Computed values

| Compound | Space group | System | Functional | Energy of formation [eV] |
|---|---|---|---|---|
| ordered Mg0.5Zn0.5O | P3m1 | V_Zn^× defect (site 1 of 3), 36 atoms per supercell, pure elements as reference | SevenNet-0 (machine-learned potential) | 5.51 |